Simulation summary

1. Hf2V2C3N (Pmmm), on the lattice of Hf2Ta2C3N: r2SCAN DOS within ~0.2 eV of E_F 0.402 states/eV per atom
2. orthorhombic Al3Ni2 (No. 71), -2% biaxial strain in the (100) plane: optB88-vdW DOS within ~0.2 eV of E_F 0.413 states/eV per atom